DFT results

We ran rVV10 on Te4AsP3S2 (Cm) (remark: doubtful) and found that its energy of mixing from Te2As2S and Te2P2S in the R-3m structure is -24.24 meV/atom.